Computed values

transition-state theory on r2SCAN+rVV10 run on F-terminated amorphous HfO2 (6.7 F nm⁻²), reaction MoCl5 → MoCl4* + Cl* at a full inhibitor layer of butanethiol (bound by BuSH + F* → C4H9S* + HF; 4.2 per nm²), less one molecule per cell,, surface cell area 1.19 nm², p = 10 Pa (remark: not checked against measurements; one patch of a glass that a learned potential made; the slab has a lower form; with estimated vibrations) finished: log10 of the prefactor of the reaction from the adsorbed state in s⁻¹ at 400 °C = 13.2, base-10 logarithm of the unimolecular rate constant from the adsorbed state in s⁻¹ at 400 °C = 3.6
transition-state theory on r2SCAN+rVV10 run on bare TiN(100), reaction Si2Cl6 → SiCl3* + SiCl3*, 1.16 nm² cell, gas at 10 Pa (remark: this method missed its lab check on sticking probabilities; the adsorbed molecule has a nearly broken bond) finished: Arrhenius activation energy referenced to the adsorbed state at 250 °C = 0.58 eV, log10 of the prefactor of the reaction from the adsorbed state in s⁻¹ at 250 °C = 12.3